We ran r2SCAN on SrCaMg2Sn2 (P3m1) and found that its E_f is -0.6 eV atom⁻¹. When Mg₂Ag₃Zn₄ (C2/m, monoclinic) is calculated with r2SCAN, the E_f is -0.1 eV atom⁻¹. When CaPt₃Sn₂ (P6/mmm, hexagonal) is calculated with r2SCAN, the E_f is -0.6 eV atom⁻¹. When Zr₃Mn₂Rh (P4/mmm, tetragonal) is calculated with r2SCAN, the E_f is -0.3 eV atom⁻¹. When CoSbAs (Pmn2₁, orthorhombic) is calculated with r2SCAN, the E_f is -0.1 eV atom⁻¹. We ran r²SCAN+U on MgNiAu₂O₆ (C2/c, monoclinic) and found that its E_f is -0.9 eV atom⁻¹. We ran r2SCAN on V6GaAl2 (P-1) and found that its E_f is -0.2 eV atom⁻¹. We ran r2SCAN on Ba₈Zn (Fmmm, orthorhombic) and found that its E_f is 0.0 eV atom⁻¹. We ran r2SCAN on ErTaO₄ (erbium tantalate) (P2/c, monoclinic) and found that its E_f is -3.6 eV atom⁻¹. When Bi₃OsO₈ (P1̄, triclinic) is calculated with r2SCAN, the E_f is -1.2 eV atom⁻¹. We ran r²SCAN+rVV10 on Ca₂HfSe₄ (Pbam, orthorhombic) and found that its E_f is -1.9 eV atom⁻¹. We ran r2SCAN on SrCu₂Si (Pmmn, orthorhombic) and found that its E_f is -0.3 eV atom⁻¹. When C₁₇H₁₂ClNO (P1̄, triclinic) is calculated with r²SCAN+rVV10, the E_f is -0.1 eV atom⁻¹. When bcc neodymium (Im3̄m, cubic) is calculated with r2SCAN, the E_f is 0.1 eV atom⁻¹. We ran r2SCAN on Y₂MgRh₄Ge₃ (P4̄m2, tetragonal) and found that its E_f is -0.9 eV atom⁻¹. We ran r2SCAN on TlAlV₂O₈ (C2/m, monoclinic) and found that its E_f is -2.3 eV atom⁻¹. We ran r2SCAN on Sc₆PtCu₂ (Immm, orthorhombic) and found that its E_f is -0.4 eV atom⁻¹. We ran r²SCAN+U+rVV10 on CsFe₂Br₈ (C2/m, monoclinic) and found that its E_f is -0.8 eV atom⁻¹. We ran r2SCAN on LiAc₂RuO₆ (P2₁/c, monoclinic) and found that its E_f is -2.7 eV atom⁻¹. When NaMgIn(SO₄)₃ (R3c, rhombohedral) is calculated with r2SCAN, the E_f is -1.9 eV atom⁻¹. When Ca3Y3MnS8 (R-3m) is calculated with r2SCAN, the E_f is -2.2 eV atom⁻¹. We ran r2SCAN on BiMgO₂F (P2₁/m, monoclinic) and found that its E_f is -2.4 eV atom⁻¹. When HfVMn (Imma, orthorhombic) is calculated with r2SCAN, the E_f is -0.2 eV atom⁻¹. We ran r2SCAN on Ba2Ag3In4Ge (P-4m2) and found that its E_f is -0.4 eV atom⁻¹. When Ba₃Sn₁₃ (Amm2, orthorhombic) is calculated with r2SCAN, the E_f is -0.3 eV atom⁻¹. When SrRhZn₁₁ (C2/m, monoclinic) is calculated with r2SCAN, the E_f is -0.2 eV atom⁻¹. We ran r2SCAN on La₂Co₂Ga₂C (C2/m, monoclinic) and found that its E_f is -0.4 eV atom⁻¹. When Ba₂AtBr₃ (P4̄m2, tetragonal) is calculated with r²SCAN+rVV10, the E_f is -2.3 eV atom⁻¹. We ran r2SCAN on RbBeInF₄ (P2₁/m, monoclinic) and found that its E_f is -2.9 eV atom⁻¹. We ran r2SCAN on La₃Ni₃In₈ (C2/m, monoclinic) and found that its E_f is -0.4 eV atom⁻¹. When Ca2Pt4Ga3Sn (P-4m2) is calculated with r2SCAN, the E_f is -0.9 eV atom⁻¹. When NaSr₂InI₆ (R3, rhombohedral) is calculated with r²SCAN+rVV10, the E_f is -1.5 eV atom⁻¹.